1. amorphous gallium zinc oxide with an atomic Ga:Zn ratio of 1:5, Ga atom (neighbours O at 1.84, 1.85 and 1.87 Å; nearest metal Zn at 2.91 Å; 1.74 Å from the defect) with the most spin in its sphere at an O vacancy (charge +1; the missing O was bonded to 1 Ga and 3 Zn; nearest metals Ga at 1.7 Å, Zn at 1.9 Å, Zn at 2.5 Å, Zn at 2.7 Å and Ga at 3.2 Å): HSE06 on r2SCAN geometries (remark: a learned potential made the glass; this form is never the stable one in HSE06) s-channel spin population in the atom's projector augmented-wave sphere 0.111 electrons, p-projected spin density integrated over the atomic PAW sphere 0.116 electrons, spin-up minus spin-down d occupation in the atom's PAW sphere 0.007 electrons
2. S-site F in free-standing 1T-SnS₂ single layer: rev-vdW-DF2 (remark: depends on the cell's size; a carrier spreads over the cell; not checked against measurements) formation energy in the neutral charge state with gas-phase F₂ and α-S as references -2.20 eV
3. (10-10) surface of fluorinated wurtzite-type ZnO, 11.9 F atoms/nm², ligand transfer F* + Al(CH3)3 → CH3* + AlF(CH3)2, which hands CH3 to a top Zn atom (originally bonded to 4 F and 1 O; already with 1 CH3 in place of as many F; already 4.5 Å from its original site), cell area 1.34 nm²: r2SCAN+rVV10 (remark: this method missed its lab check on barriers; a higher saddle may lie on the way; a lower path may exist; the barrier may be largely the molecule's release from another site; the surface is metastable, as it has a lower form) barrier height measured from the adsorbed state 1.02 eV, E_TS − E_separated reactants -0.87 eV, E_a,rev (from an intermediate) 0.24 eV, largest cumulative energy rise from any state to a later one on the reaction and desorption pathway 1.52 eV
4. Ru(OH)* → Ru* + OH* on the Ru(10-15) surface: rev-vdW-DF2 (remark: this method puts whole depositions too far uphill) reaction energy with each species adsorbed separately -0.08 eV
5. InGaZnO₄ (amorphous, low density, 4.75 g/cm³), Ga atom (bonded to 4 O; 3.97 Å from the defect) at an O vacancy holding one H (charge +1; as H on metal; the missing O was bonded to 1 Ga and 2 Zn; nearest metals Ga at 1.8 Å, Zn at 2.1 Å, Zn at 2.8 Å, In at 3.1 Å and Ga at 3.7 Å): DFT (r2SCAN) (remark: not checked against measurements; a learned potential made the glass; without the cell's charged background, about 0.2 eV higher per unit of positive charge; with the core hole its sign may differ) initial-state Ga 1s binding energy relative to the average for gallium in the defect-free film 0.38 eV, initial-state Ga 1s core-level binding energy shift relative to the same atom in the defect-free structure 0.17 eV
6. amorphous SiO₂ with 4.1 OH per 100 Å² of surface, reaction [C4H12NSi]* + Ru(dmbd)(CO)3 → [C4H12NSi]Ru(dmbd)(CO)2* + CO (Ru(dmbd)(CO)3 = tricarbonyl(2,3-dimethylbutadiene)ruthenium) at a full inhibitor layer of bis(dimethylamino)dimethylsilane (bound by SiMe2(NMe2)2 + H* → SiC4H12N* + C2H7N; 2.1 per nm²), at a gas pressure of 10 Pa, in a 1.45 nm² simulation cell: transition-state theory on ωB97M-V//r2SCAN+rVV10 (remark: not checked against measurements; an unconfirmed saddle; one patch of a glass that a learned potential made; the slab has a lower form; with estimated vibrations) log10 of the site-normalized net reaction rate in s⁻¹ at 150 °C, with competing channels neglected -17.5, log10 of the site-normalized net reaction rate in s⁻¹ at 250 °C, with competing channels neglected -14.9, log10 of the site-normalized net reaction rate in s⁻¹ at 350 °C, with competing channels neglected -13.0
7. Mo in place of one N atom 2.1 Å below the TiN(100) surface: rev-vdW-DF2 (remark: metastable, as a structure with a displaced host atom lies over 1 eV lower) z(Mo) − z(top atoms of clean surface) -2.46 Å, Mo offset from the lattice site 0.75 Å, Mo–Ti nearest-neighbour distance 2.19 Å, Mo–N nearest-neighbour distance 2.35 Å, partial charge on Mo from Bader analysis -0.55 e, Δr_max (host atoms) 0.49 Å
8. T-phase (P42/nmc) Hf₀.₅Zr₀.₅O₂ (112) film with 8 layers of metal ions and vacuum on both sides, Miller indices referred to a 3.6 × 3.6 × 5.2 Å cell, alternating Hf and Zr planes, 1 HF adsorbed per 37 Å² cell on each surface: PBEsol on r2SCAN+rVV10 geometries (remark: not checked against measurements; it may have no barrier to the lower form; rough, as the bare film leaves this phase; only metastable) integral adsorption energy per HF, starting from the uncovered film (negative for exothermic uptake) -2.293 eV
9. gas-phase negative ion formation via e⁻ + TeBr(NH₂) → Te(NH₂)⁻ + Br: r2SCAN-D4//ωB97X-D3(BJ) (remark: not checked against measurements) thermodynamic threshold energy at 0 K 0.83 eV
10. shorted LaNiO₃(001)/KNbO₃(001)/LaNiO₃(001) MFM stack (tetragonal P4mm ferroelectric, NiO₂ electrode termination), 17 cation planes thick, ending in KO, cubic perovskite LaNiO3 strained to fit the film, abrupt single-domain model, planes counted from the interface that the polarization points away from: r2SCAN+rVV10 (remark: not checked against measurements) out-of-plane polar cation–anion displacement δ_z in cation plane 1 -0.03 Å, out-of-plane polar cation–anion displacement δ_z in cation plane 2 0.03 Å, out-of-plane polar cation–anion displacement δ_z in cation plane 3 0.04 Å, out-of-plane polar cation–anion displacement δ_z in cation plane 4 0.09 Å, out-of-plane polar cation–anion displacement δ_z in cation plane 5 0.06 Å, out-of-plane polar cation–anion displacement δ_z in cation plane 6 0.11 Å
11. dissociative ionization of gaseous SnCl₂I into SnCl₂ + I⁺ + 2 e⁻ by electron impact: CCSD(T)//ωB97X-D3(BJ) (remark: not checked against measurements) thermodynamic threshold energy at 0 K 10.94 eV
12. elementary step WO₂Cl₂* + * → WOCl₂* + O* on W(110): optB88-vdW//rev-vdW-DF2 (remark: this method puts whole depositions too far uphill; a pose with a barely broken bond is lower) reaction energy with each species adsorbed separately -0.61 eV
13. α-Al2O3 in R-3c, C on Al's site next to a vacancy of Al, charge +2, spin 2, about C1 symmetry, nucleus: C with 3 O at 1.28 to 1.29 Å, part of the defect, 6.49 Å from the atom with the most spin: PBEsol on HSE06 geometries (remark: the ground state is unsure) A_iso(¹³C) -0.08 MHz, dipolar ¹³C hyperfine coupling constant T (A∥ = a_iso + 2T) 0.17 MHz, Voronoi spin population of the atom -0.001 electrons
14. F on O's site in amorphous In-Ga oxide (In:Ga = 1:5), at an O site originally bonded to Ga at 1.89 Å, Ga at 1.93 Å, Ga at 2.06 Å, Ga at 2.28 Å, Fermi level at the conduction band minimum, against ½F2 and ½O2: HSE06 (relaxed in HSE06) (remark: a learned potential made the glass; not checked against measurements; one site in one model; includes a lasting rearrangement of the glass) defect formation energy, q = +1 -0.92 eV, defect formation energy, q = -1 0.63 eV
15. Cl transfer from adsorbed MoO₂Cl₂ to the Mo/Si-terminated tetragonal MoSi₂(110) surface to give MoO₂Cl* and Cl*: rev-vdW-DF2 (remark: it probably has a faster way to split) r(Mo···Cl) of the scissile bond in the transition structure 3.23 Å, magnitude of the imaginary frequency at the transition state in the rigid-slab approximation 73 1/cm, net QTAIM charge on the adsorbate in the transition state -1.65 e, ZPE correction to the forward barrier -0.03 eV
16. uncovered (111) face of rhodium, N atom (in C6H18HfN3; bonded to 2 C and Hf, and to Rh of the surface; one of 2 alike) of the adsorbed product of the step Hf(NMe2)4 → Hf(NMe2)3* + NMe2*, surface coverage 1.01 nm⁻²: PBEsol ΔSCF on r2SCAN+rVV10 geometries (remark: its lab check passed, but had no case like this; the product may have lower forms) N 1s BE (vs. E_F, one-point calibration to experiment) 398.63 eV
17. Me-amd adsorbed on Al/Ni-terminated NiAl(110), Me-amd: N,N'-dimethylacetamidinate: RPBE//rev-vdW-DF2 (remark: the same calculation in rev-vdW-DF2 missed its lab check) E_form (ref. CH₄(g), NH₃(g), H₂(g)) 5.06 eV
18. single Ir adatom on the Cu(111) surface: transition-state theory on PBEsol with r2SCAN+rVV10's prefactor (remark: the same calculation in r2SCAN+rVV10 missed its lab check on barriers) Γ_hop per path in the easiest direction at 25 °C 5e+10 s⁻¹
19. β-Si₃N₄ (0001) surface without adsorbates, surface N atom (bonded to 2 Si, and to B of the adsorbate; 0.3 Å below the adsorbate-free surface's top heavy atom) beside reacted BCl3 (split into BCl2 (on N and Si) and Cl (on Si)), surface coverage 0.67 nm⁻²: r2SCAN ΔSCF on r2SCAN+rVV10 geometries (remark: its lab check passed, but had no case like this; the surface is metastable, as it has a lower form; other products may be lower) N 1s core-level binding energy (CLBE, from the surface's pre-adsorption vacuum level, aligned to one measured peak) 403.84 eV, N 1s core-level shift with respect to the substrate line 1.20 eV, initial-state contribution to the substrate-referenced nitrogen 1s binding-energy shift 0.92 eV, final-state term of ΔE_B(N 1s) relative to the substrate peak 0.28 eV
20. thermal ALD of iridium on the Ir(111) surface from sequential doses of (methylcyclopentadienyl)(1,3-cyclohexadiene)iridium(I) and CH₃OH, doses: 10 Pa for 2 s then 100 Pa for 10 s, with 5 s purges, chd: 1,3-cyclohexadiene: a mean-field microkinetic model on optB88-vdW//rev-vdW-DF2 (worse than guessing on published processes) (remark: this model missed its lab check; the model has no sink for the precursor's carbon, so any that stays limits growth; no growth of Ir, with solid C favoured; that may be false, as this functional puts deposition too far uphill) net Ir growth per cycle at 100 °C 0.00 atoms/nm², net Ir growth per cycle at 200 °C 0.00 atoms/nm², net Ir growth per cycle at 300 °C 0.00 atoms/nm², net Ir growth per cycle at 400 °C 0.00 atoms/nm²
21. 4H-silicon carbide in P6₃mc, hexagonal, O_C-B_C, 4H structure, net charge +1, on one carbon site having 4 silicon atoms 1.89 Å away and another having 4 between 1.88 and 1.90 Å away: DFT (r2SCAN) (remark: such values missed their lab check; the frozen core may make Si's shifts 10 to 20% too large) initial-state shift in Si 2p core-electron binding energy (ΔCEBE) from its perfect-crystal value, for a single atom 1.3 Å from the defect center 0.50 eV, initial-state shift in Si 2p core-electron binding energy (ΔCEBE) from its perfect-crystal value, for a single atom 2.1 Å from the defect center 1.45 eV, ΔE_B(Si 2p) relative to the perfect crystal (initial state, mean of 2 atoms 2.5 Å from the defect centre) -0.30 eV, ΔE_B(Si 2p) relative to the perfect crystal (initial state, mean of 2 atoms 3.0 Å from the defect centre) 1.41 eV, initial-state shift in Si 2p core-electron binding energy (ΔCEBE) from its perfect-crystal value, for a single atom 3.4 Å from the defect center -0.15 eV
22. EI fragmentation of gaseous Sr(OH) to Sr⁺ (Sr(OH) + e⁻ → Sr⁺ + OH + 2e⁻): ωB97M-V//ωB97X-D3(BJ) (remark: not checked against measurements) thermodynamic threshold energy at 0 K 9.69 eV
23. amorphous mixed oxide of indium, gallium and zinc in the atomic proportions 1:3:6, O atom (bonded to 2 Ga; 3.35 Å from the defect) at interstitial H (charge -1; as H on metal; nearest metals Ga at 1.6 Å, In at 2.4 Å, Zn at 2.9 Å, Ga at 2.9 Å and Ga at 3.0 Å): DFT (r2SCAN) (remark: not checked against measurements; a learned potential made the glass; usually not the lowest form at this charge; without the cell's charged background, about 0.2 eV higher per unit of positive charge; with the core hole its sign may differ) initial-state O 1s binding energy relative to the average for oxygen in the defect-free film -0.60 eV, initial-state O 1s core-level binding energy shift relative to the same atom in the defect-free structure 0.09 eV
24. (41-51) twin interface in TaN (WC type): DFT (r2SCAN) (remark: not checked against measurements; a lower structure may exist) work of separation 3.23 J/m^2
25. Ge dangling bond back-bonded to three Ge atoms near the GeO₂/Ge(001) interface, 1.5 Å into the Ge from interface 2, total charge 0, reaction: Ge• + H2 → Ge-H + H: LC-ωPBE (remark: one path at one site in one model; the released atom ends up bonded, not free; the reactants have a lower arrangement; not checked against measurements) activation barrier in the forward direction 1.11 eV, E_FS − E_IS 0.75 eV
26. amorphous Sc₂O₃ network, reaction Sc-O + H2O → Sc-OH + H-O of one molecule with one Sc-O bond, at one 2.14 Å bond picked as typical, with the attacked Sc bonded to 6 O, and the leaving O to 4 Sc at angles of 97°, 98° and 118° to the bond, with the molecule beside it, before it reacts: r2SCAN+rVV10 (remark: a learned potential made the glass; other bonds change too) net charge on the attacked Sc by Bader partitioning 2.06 e, QTAIM charge of the leaving O atom -1.39 e, partial charge (Bader) on the molecule's O -1.35 e, Bader charge q(H) of the transferred atom 0.62 e
27. Al/Ru/Al sandwich with fcc (111) leads and a 4-plane hcp Ru(0001) spacer, bottom layer first, strain ≤ 3%, close-packed directions parallel, both leads aligned: LAK + Landauer transport (remark: the same calculation in r2SCAN missed its lab check on sharp joins of pure metals; an idealized interface) specific resistance 1.45 fΩ m², average reflection probability R 67.3 %, conductance per area from the Landauer formula 0.4625 ×10¹⁵ S/m²
28. aqueous cleavage of the Si-Si bond of SiH(OSiH3)(SiH3)-SiH3 (a cluster model of silicon's native oxide) by F⁻, associative attack at 1 molar etchant, with 3 more water molecules included explicitly: ωB97M-V/C-PCM//B3LYP-D4 (remark: this method missed its lab check; B3LYP-D4 and ωB97M-V disagree, so the saddle may be misplaced) Gibbs energy of activation at 25 °C taken as the largest increase from the reactants or any preceding minimum 59.9 kJ/mol, base-10 logarithm of the per-bond Eyring rate in s⁻¹ at 25 °C and an etchant concentration of 1 mol L⁻¹ 2.3
29. an N vacancy near the interface of Si3N4 on the polar faces of GaN, 3.7 Å into the amorphous Si3N4 from interface 1, the Ga face, (0001), of GaN against Si3N4, at a site bonded to 3 Si, Fermi level at the VBM of GaN, against N2 molecules: hybrid DFT (HSE06) (remark: one site in one model; the defect moves or rebonds away from this site; includes a wider rearrangement of the stack; not checked against measurements) formation energy (q = -1) 3.08 eV
30. bare amorphous HfO2, MoCl5 adsorbed on a full inhibitor layer of butanethiol (bound by BuSH → C4H9S* + H*; 0.8 per nm²), 1.19 nm² cell: transition-state theory on rev-vdW-DF2//r2SCAN+rVV10 (remark: not checked against measurements; one patch of a glass that a learned potential made; with estimated vibrations) Arrhenius E_des for intact molecular desorption at 400 °C 2.15 eV, common logarithm of k_des in s⁻¹ for the molecularly adsorbed species leaving intact at 250 °C -4.0, common logarithm of k_des in s⁻¹ for the molecularly adsorbed species leaving intact at 400 °C 0.7, common logarithm of k_des in s⁻¹ for the molecularly adsorbed species leaving intact at 550 °C 3.6
31. amorphous form of Ga₂O₃, O atom (bonded to 3 Ga; 2.77 Å from the defect) at interstitial H (charge -1; as H on metal; nearest metals Ga at 1.5 Å, Ga at 3.0 Å, Ga at 3.1 Å, Ga at 3.1 Å and Ga at 3.2 Å): DFT (r2SCAN) (remark: such values missed their lab check; a learned potential made the glass; usually not the lowest form at this charge) ¹⁷O NMR quadrupolar coupling parameter C_Q 4.69 MHz, electric-field-gradient (EFG) asymmetry η 0.82
32. the gas-phase reaction SnCl(NH2)3 → SnCl(NH2)2 + NH2: a collision-limit estimate on ωB97M(2)//PBE0-D3(BJ) (remark: not checked against measurements) log10 of the upper limit to the high-pressure-limit rate constant (s⁻¹) at 200 °C -15.5, log10 of the upper limit to the high-pressure-limit rate constant (s⁻¹) at 300 °C -9.6, log10 of the upper limit to the high-pressure-limit rate constant (s⁻¹) at 400 °C -5.4